{"compound": "monoclinic BiMg16Si7O31F", "space_group": "Cm, #8", "method": "r2SCAN0", "D_calc [g/cm3]": 4.00, "energy relative to competing phases [meV/atom]": 118}
{"compound": "BaCu2O4", "space_group": "Cmmm", "method": "HSE06 hybrid DFT", "calculated bandgap [eV]": 2.65}
{"compound": "HfSiAs", "space_group": "P4/nmm", "method": "r2SCAN meta-GGA", "bulk elastic modulus [GPa]": 131}
{"compound": "zircon-type HfSiO4(110) slab", "method": "r2SCAN meta-GGA", "surface energy per unit area [J/m²]": 1.51}
{"compound": "Heusler Pd2MnGe", "space_group": "Fm-3m", "method": "r2SCAN meta-GGA", "D_calc [g/cm3]": 9.53, "energy relative to competing phases [meV/atom]": 63, "cohesive energy (E_coh) [eV per atom]": 4.25, "total density of states (TDOS) at E_F [per eV per atom]": 0.41}
{"compound": "tetragonal Ca2Sb", "space_group": "I4/mmm, #139", "method": "r2SCAN+rVV10", "bulk elastic modulus [GPa]": 39}
{"compound": "monoclinic Ti12Ta6B36H", "space_group": "Cm, #8", "system": "treated as non-magnetic", "method": "r2SCAN meta-GGA", "D_calc [g/cm3]": 7.20, "cohesive energy (E_coh) [eV per atom]": 6.94, "total density of states (TDOS) at E_F [per eV per atom]": 0.231}
{"compound": "cubic KLiBaCaH6(100) slab", "space_group": "F-43m, #216", "method": "r2SCAN meta-GGA", "ionisation energy [eV]": 4.51}
{"compound": "monoclinic Ca7SnNb8F48", "space_group": "Cm, #8", "method": "r2SCAN meta-GGA", "volume [Å3/atom]": 18.8}
{"compound": "Th3MnSi5", "space_group": "P-62m", "method": "r2SCAN meta-GGA", "total magnetic moment per atom [μ_B/atom]": 0.00}
{"compound": "tetragonal Li2AgAsS4", "space_group": "I-4, #82", "method": "r2SCAN+rVV10", "shear modulus [GPa]": 14, "modulus of elasticity [GPa]": 37}
{"compound": "Co2AlTe", "space_group": "I4/mmm", "method": "r2SCAN meta-GGA", "ΔH_f [eV per atom]": -0.17}
{"compound": "gamma-Fe", "method": "r2SCAN meta-GGA", "ΔH_f [eV per atom]": 0.10}
{"compound": "MgBe2(PO4)2", "space_group": "C2/c", "method": "PBE0", "calculated minimum direct energy gap [eV]": 8.56, "D_calc [g/cm3]": 2.68}
{"compound": "CsCl-type OsSi", "method": "r2SCAN meta-GGA", "D_calc [g/cm3]": 14.33, "cohesive energy (E_coh) [eV per atom]": 6.74, "total density of states (TDOS) at E_F [per eV per atom]": 0.131, "measured": "density 13.98 g/cm³ (CsCl type)"}
{"compound": "orthorhombic CaPrGe3(170) slab", "space_group": "Cmcm, #63", "method": "r2SCAN meta-GGA", "work function [eV]": 3.71}
{"compound": "rhombohedral Li2CaMg2GeTe2", "space_group": "R-3m, #166", "method": "r2SCAN+rVV10", "shear modulus [GPa]": 31, "modulus of elasticity [GPa]": 74}
{"compound": "orthorhombic perovskite ScVO3", "method": "r2SCAN+U", "volume [Å3/atom]": 10.3}
{"compound": "Bi2CdO4", "space_group": "C2/m", "method": "r2SCAN+rVV10", "ΔH_f [eV per atom]": -1.25}
{"compound": "hexagonal Ti8VB18", "space_group": "P6/mmm, #191", "system": "interstitial O", "method": "r2SCAN meta-GGA", "binding energy (BE) of one additional O atom [eV]": -2.06}
{"compound": "hexagonal TiMo2In2C2", "space_group": "P63/mmc, #194", "method": "r2SCAN meta-GGA", "D_calc [g/cm3]": 8.10, "energy relative to competing phases [meV/atom]": 26, "cohesive energy (E_coh) [eV per atom]": 5.50, "total density of states (TDOS) at E_F [per eV per atom]": 0.45}
{"compound": "rhombohedral HfTa2Nb2W12Os2", "space_group": "R-3m, #166", "method": "r2SCAN meta-GGA", "D_calc [g/cm3]": 17.77, "energy relative to competing phases [meV/atom]": 18, "cohesive energy (E_coh) [eV per atom]": 7.91, "total density of states (TDOS) at E_F [per eV per atom]": 0.31}
{"compound": "orthorhombic AcPd2", "space_group": "Cmcm, #63", "method": "r2SCAN meta-GGA", "volume [Å3/atom]": 22.8}
{"compound": "triclinic LiAl7V5S16", "space_group": "P1, #1", "method": "r2SCAN+rVV10", "bulk elastic modulus [GPa]": 80}